According to HSE06 on r2SCAN geometries, a Zn atom (bonded to 4 O; 2.49 Å from the defect) at interstitial H (charge -1; as a hydroxyl; nearest metals Zn at 2.3 Å, Zn at 2.4 Å, In at 2.4 Å, Zn at 2.5 Å and Ga at 3.3 Å) in amorphous multicomponent oxide with In, Ga and Zn cations in a mole ratio of 2:1:2 (remark: such values missed their lab check; a learned potential made the glass; it may ionize in a larger cell; metals trap two of the electrons, and in HSE06 such forms are almost never as stable as charge +1; the sign means little, as η is near 1) has a quadrupole coupling C_Q of ⁶⁷Zn of -17.7 MHz.

At the HSE06 on r2SCAN geometries level, a Zn atom (bonded to 4 O; 3.89 Å from the defect) at an O vacancy with one H 2.2 Å away (charge -1; as H on metal; the missing O was bonded to 4 Zn; the metals nearest to the vacant site are Zn at 1.6 Å, Zn at 1.6 Å, Zn at 1.9 Å, Zn at 2.3 Å and Zn at 3.4 Å) in In-Zn-O in the amorphous phase (In:Zn at. ratio 1:5) (remark: such values missed their lab check; a learned potential made the glass; it may ionize in a larger cell; metals trap two of the electrons, and in HSE06 such forms are almost never as stable as charge +1) shows a quadrupole coupling C_Q of ⁶⁷Zn of 17.8 MHz.

At the HSE06 on r2SCAN geometries level, a Zn atom (bonded to 4 O at 1.96 to 2.12 Å) in amorphous In-Ga-Zn oxide (In:Ga:Zn = 3:1:1) (defect-free, quenched sample 8) (remark: such values missed their lab check; a learned potential made the glass; the sign means little, as η is near 1) shows a quadrupole coupling C_Q of ⁶⁷Zn of 18.2 MHz.

According to LAK on r2SCAN geometries, a Zn atom (bonded to 5 O; to 4 O without the defect; 3.72 Å from the defect) at an O vacancy (charge +2; the missing O was bonded to 4 Zn; nearest metals Zn at 1.6 Å, Zn at 1.9 Å, Zn at 2.2 Å, Zn at 2.5 Å and Zn at 3.1 Å) in amorphous Ga-Zn oxide (Ga:Zn = 1:5) (remark: such values missed their lab check; a learned potential made the glass; includes a lasting rearrangement of the glass) has a quadrupole coupling C_Q of ⁶⁷Zn of -9.7 MHz.

According to r2SCAN, a Zn atom (bonded to 4 O; to 5 O without the defect; 2.47 Å from the defect) at an O vacancy holding two H (charge +2; as one H on metal and a hydroxyl; the missing O was bonded to 4 In; nearest metals In at 2.1 Å, In at 2.3 Å, In at 2.3 Å, In at 2.6 Å and Ga at 3.5 Å) in amorphous multicomponent oxide with In, Ga and Zn cations in a mole ratio of 3:1:2 (remark: such values missed their lab check; a learned potential made the glass) has a quadrupole coupling C_Q of ⁶⁷Zn of -21.7 MHz and a field-gradient asymmetry η of 0.35.

At the HSE06 on r2SCAN geometries level, a Zn atom (bonded to 4 O; 3.82 Å from the defect) at interstitial H (charge -1; as a hydroxyl; nearest metals Ga at 2.3 Å, Zn at 2.5 Å, Zn at 3.0 Å, In at 3.2 Å and Zn at 3.4 Å) in amorphous multicomponent oxide with In, Ga and Zn cations in a mole ratio of 1:3:2 (remark: such values missed their lab check; a learned potential made the glass; metals trap two of the electrons, and in HSE06 such forms are almost never as stable as charge +1) shows a quadrupole coupling C_Q of ⁶⁷Zn of -18.1 MHz.

At the HSE06 on r2SCAN geometries level, a Zn atom (with a share of the trapped electrons; neighbours O at 1.88, 2.04 and 2.27 Å; nearest metal In at 2.80 Å; 1.6 Å from the defect) at an O vacancy with one H 2.6 Å away (charge -1; as H on metal; the missing O was bonded to 2 In and 2 Zn; the metals nearest to the vacant site are Zn at 1.6 Å, In at 1.9 Å, In at 2.1 Å, Zn at 2.5 Å and Zn at 3.5 Å) in amorphous multicomponent oxide with In, Ga and Zn cations in a mole ratio of 2:1:1 (remark: such values missed their lab check; a learned potential made the glass; metals trap two of the electrons, and in HSE06 such forms are almost never as stable as charge +1; the sign means little, as η is near 1) shows a quadrupole coupling C_Q of ⁶⁷Zn of 26.8 MHz and a field-gradient asymmetry η of 0.95.

At the HSE06 on r2SCAN geometries level, a Zn atom (bonded to 4 O at 1.90 to 2.13 Å) in amorphous multicomponent oxide with In, Ga and Zn cations in a mole ratio of 1:1:4 (quenched, defect-free, sample ID 5) (remark: such values missed their lab check; a learned potential made the glass) shows a quadrupole coupling C_Q of ⁶⁷Zn of 46.7 MHz.

At the HSE06 on r2SCAN geometries level, a Zn atom (bonded to 4 O; to 5 O without the defect; 2.12 Å from the defect) at an O vacancy holding one H (charge +1; as H on metal; the missing O was bonded to 2 In, 1 Ga and 1 Zn; nearest metals Ga at 1.8 Å, Zn at 2.1 Å, In at 2.2 Å, In at 2.5 Å and In at 3.4 Å) in amorphous multicomponent oxide with In, Ga and Zn cations in a mole ratio of 3:2:1 (remark: such values missed their lab check; a learned potential made the glass) shows a quadrupole coupling C_Q of ⁶⁷Zn of 18.2 MHz.

According to HSE06 on r2SCAN geometries, a Zn atom (bonded to 4 O; 3.92 Å from the defect) at interstitial H (charge -1; as a hydroxyl; nearest metals Zn at 2.3 Å, Ga at 2.5 Å, Ga at 3.1 Å, Zn at 3.4 Å and Ga at 3.4 Å) in amorphous Ga-Zn oxide (Ga:Zn = 2:1) (remark: such values missed their lab check; a learned potential made the glass; metals trap two of the electrons) has a quadrupole coupling C_Q of ⁶⁷Zn of 12.0 MHz.

At the HSE06 on r2SCAN geometries level, a Zn atom (bonded to 4 O at 1.93 to 2.03 Å) in amorphous In-Zn oxide (In:Zn = 1:3) (defect-free, quenched sample 6) (remark: such values missed their lab check; a learned potential made the glass) shows a quadrupole coupling C_Q of ⁶⁷Zn of 25.3 MHz.

According to r2SCAN, a Zn atom (neighbours O at 2.02, 2.04, 2.14 and 2.38 Å; H at 1.65 Å; nearest metal Ga at 2.82 Å; 1.65 Å from the defect) at an O vacancy with one H 2.3 Å away (charge -1; as H on metal; the missing O was bonded to 2 In and 1 Ga; the metals nearest to the vacant site are Ga at 1.4 Å, In at 1.8 Å, In at 2.2 Å, Ga at 3.3 Å and Zn at 3.5 Å) in amorphous InGaZnO4 (cooled at 3 K/ps) (remark: such values missed their lab check; a learned potential made the glass; metals trap two of the electrons, and in HSE06 such forms are almost never as stable as charge +1; the sign means little, as η is near 1) has a quadrupole coupling C_Q of ⁶⁷Zn of -17.4 MHz and a field-gradient asymmetry η of 0.94.